DFT results

Formula  Space group  Case  Method  Remark  Result
silver  -  H_i center, in the lowest form on its migration path  DFT-r2SCAN  a rival form or path lies close; the same calculation in PBEsol missed its lab check  isotropic principal value of the elastic dipole (positive if it expands the crystal) 2.1 eV
zinc-blende Si0.5Ge0.5  -  N_Si center, an ordered alloy, in its lowest form at each charge  DFT-r2SCAN  not checked against measurements  isotropic principal value of the elastic dipole (positive if it expands the crystal) (charge 0) -10.5 eV
CsCl-type ruthenium aluminide  -  In_Al center  DFT-PBEsol  not checked against measurements  isotropic principal value of the elastic dipole (positive if it expands the crystal) 9.0 eV
germanium  -  Sn_Ge center, in its lowest form at each charge  DFT-r2SCAN  -  isotropic principal value of the elastic dipole (positive if it expands the crystal) (charge 0) 4.9 eV
molybdenum  -  Al_Mo center  DFT-PBEsol  this method missed its lab check  isotropic principal value of the elastic dipole (positive if it expands the crystal) -2.2 eV
Pt  Fm-3m  vacancy of Pt  RPBE  the same calculation in PBEsol missed its lab check  isotropic principal value of the elastic dipole (positive if it expands the crystal) -9.9 eV
silicon  -  Tc_Si center, in its lowest form at each charge  DFT-HSE06  -  isotropic principal value of the elastic dipole (positive if it expands the crystal) (charge -1, Fermi level at the valence band top) -0.2 eV
B2 nickel monoaluminide  -  Ir_Ni center  RPBE  not checked against measurements  isotropic principal value of the elastic dipole (positive if it expands the crystal) 3.8 eV
gallium arsenide  -  Na_i center, in the lowest form on its migration path  DFT-HSE06  the same calculation in r2SCAN missed its lab check  isotropic principal value of the elastic dipole (positive if it expands the crystal) (charge +1, Fermi level at the valence band top) 7.3 eV
magnesium oxide  -  Zr_Mg center, in its lowest form at each charge  DFT-HSE06  not checked against measurements  isotropic principal value of the elastic dipole (positive if it expands the crystal) (charge +2, Fermi level at the valence band top) 10.6 eV
tungsten  -  Va_W center  RPBE  the same calculation in PBEsol missed its lab check  isotropic principal value of the elastic dipole (positive if it expands the crystal) -10.6 eV
cubic diamond (carbon)  -  Y_C center, in its lowest form at each charge  DD-r²SCAN  -  isotropic principal value of the elastic dipole (positive if it expands the crystal) (charge -1, Fermi level at the valence band top) 51.3 eV
aluminum  -  Pd_Al center  DFT-PBEsol  this method missed its lab check  isotropic principal value of the elastic dipole (positive if it expands the crystal) -3.0 eV
gallium phosphide  -  Va_P center, in its lowest form at each charge  DD-r²SCAN  not checked against measurements  isotropic principal value of the elastic dipole (positive if it expands the crystal) (charge +3, Fermi level at the valence band top) 11.9 eV
iridium  -  B_i center, in the lowest form on its migration path  RPBE  the same calculation in PBEsol missed its lab check  isotropic principal value of the elastic dipole (positive if it expands the crystal) 18.7 eV
nickel disilicide  Fm-3m, #225  Pd_Ni center  DFT-PBEsol  not checked against measurements  isotropic principal value of the elastic dipole (positive if it expands the crystal) 8.5 eV
nickel  -  H_i center, in the lowest form on its migration path  DFT-PBEsol  the same calculation in RPBE missed its lab check  isotropic principal value of the elastic dipole (positive if it expands the crystal) 3.1 eV
3C-silicon carbide  F-43m, #216  B_C center, in its lowest form at each charge  DFT-r2SCAN  not checked against measurements  isotropic principal value of the elastic dipole (positive if it expands the crystal) (charge -1, Fermi level at the valence band top) 7.5 eV
L12 scandium trialuminide  -  Mo_Sc center  RPBE  not checked against measurements  isotropic principal value of the elastic dipole (positive if it expands the crystal) -5.5 eV
copper  -  Cr_Cu center  RPBE  the same calculation in PBEsol missed its lab check  isotropic principal value of the elastic dipole (positive if it expands the crystal) 2.7 eV
rock-salt tantalum carbide  Fm-3m, #225  Cd_Ta center  DFT-r2SCAN  not checked against measurements  isotropic principal value of the elastic dipole (positive if it expands the crystal) 9.4 eV
titanium nitride  -  Si_N center  DFT-r2SCAN  not checked against measurements  isotropic principal value of the elastic dipole (positive if it expands the crystal) 23.0 eV
Rh  Fm-3m  Hf on Rh's site  DFT-r2SCAN  the same calculation in PBEsol missed its lab check  isotropic principal value of the elastic dipole (positive if it expands the crystal) 10.0 eV
indium phosphide  -  Li_In center, in its lowest form at each charge  DFT-HSE06  -  isotropic principal value of the elastic dipole (positive if it expands the crystal) (charge -2, Fermi level at the valence band top) -3.5 eV